First-principles data

| compound | space group | method | minimum direct energy gap less the fundamental gap with the dielectric-dependent hybrid DD-r²SCANH [eV] |
|---|---|---|---|
| Mg3Sc2Si3O12 | #122 | DD-r2SCANH | 0.20 |
| ordered BaHf0.5Zr0.5O3 | #225 | DD-r2SCANH with spin-orbit coupling | 0.00 |
| GaAsO3 | #4 | DD-r2SCANH with spin-orbit coupling | 0.28 |
| BeCO3·H2O | #9 | DD-r2SCANH | 0.15 |